{"formula": "TiSn3S6Se2", "sg": "Cm", "case": "As substituting for Se (next to 2 Sn and 1 Ti), 1 in 4", "xc": "PET-MAD-S 1.6 (machine-learned potential)", "substitution energy [eV]": 2.04}
{"formula": "ordered Rb0.5Na0.5HO", "sg": "Pm, #6", "case": "nitrogen-for-oxygen substitution (6-fold site), 1 in 12", "xc": "DFT-PBEsol", "substitution energy [eV]": 4.87}
{"formula": "ordered W0.5Mo0.5O3", "sg": "P4cc, #103", "case": "phosphorus-for-oxygen substitution (next to 1 W), 1 in 24", "xc": "DFT-r2SCAN", "substitution energy [eV]": 5.76}
{"formula": "SbNbS4", "sg": "P-6m2", "case": "Ti substituting for Nb, 1 in 4", "xc": "MACE-MPA-0 (machine-learned potential)", "remark": "doubtful: it includes the strain energy of another functional's geometry", "substitution energy [eV]": -0.32}
{"formula": "ordered Sn0.0625Ge0.0625Si0.875", "sg": "P-42m, #111", "case": "gallium-for-silicon substitution (site 1 of 5), 1 in 28", "xc": "PET-MAD-S 1.6 (machine-learned potential)", "substitution energy [eV]": 0.15}
{"formula": "In3As2Sb", "sg": "Pm, #6", "case": "cadmium-for-indium substitution (site 3 of 6), 1 in 12", "xc": "DFT-PBE", "substitution energy [eV]": 0.50}
{"formula": "Zr4C3N", "sg": "Pm-3m, #221", "case": "oxygen-for-carbon substitution, 1 in 12", "xc": "DFT-PBE", "remark": "doubtful", "substitution energy [eV]": -3.91}
{"formula": "Hg3Zn3Se3Te2S", "sg": "P31m, #157", "case": "boron-for-zinc substitution, 1 in 9", "xc": "r2SCAN+SOC", "remark": "doubtful: it includes the strain energy of another functional's geometry", "substitution energy [eV]": 3.36}
{"formula": "cubic CaSnO3", "case": "strontium-for-calcium substitution, 1 in 8", "xc": "LAK", "remark": "doubtful: it includes the strain energy of another functional's geometry", "substitution energy [eV]": -0.62}
{"formula": "cubic CrN", "case": "molybdenum-for-chromium substitution, 1 in 16", "xc": "DFT-PBEsol", "remark": "not the ground state", "substitution energy [eV]": -0.09}
{"formula": "ordered Ge0.3Si0.7", "sg": "Cm, #8", "case": "gallium-for-silicon substitution (site 5 of 7), 1 in 21", "xc": "PET-OMat-S (machine-learned potential)", "substitution energy [eV]": 0.28}
{"formula": "C", "sg": "I41/amd, #141", "case": "gallium on a lattice site, under -1% of biaxial strain in the (001) plane, 1 in 32", "xc": "DFT-PBEsol", "substitution energy [eV]": 8.34}
{"formula": "ordered SnS0.25Se1.75", "sg": "Pm, #6", "case": "iodine-for-selenium substitution (site 4 of 7), 1 in 14", "xc": "MACE-MPA-0 (machine-learned potential)", "remark": "doubtful: it includes the strain energy of another functional's geometry", "substitution energy [eV]": -0.17}
{"formula": "Os", "sg": "P63/mmc, #194", "case": "ruthenium on a lattice site, 1 in 36", "xc": "DFT-r2SCAN", "substitution energy [eV]": -0.03}
{"formula": "rock salt PbSe", "sg": "Fm-3m, #225", "case": "antimony-for-lead substitution, 1 in 16", "xc": "DFT-PBEsol", "remark": "doubtful", "substitution energy [eV]": 0.78}
{"formula": "In4Al2As5Sb", "sg": "P1, #1", "case": "tin-for-aluminum substitution (site 1 of 2), 1 in 4", "xc": "DFT-r2SCAN", "remark": "doubtful", "substitution energy [eV]": 1.30}